[DFT (PBEsol)] ZnPbF6 (R-3): calculated smallest direct gap = 1.943 eV